{"formula": "(100) Y2Au2Bi surface", "sg": "P4/mbm", "case": "11.8-Å-thick slab", "xc": "MS-PBEl", "calculated band gap [eV]": 0.00}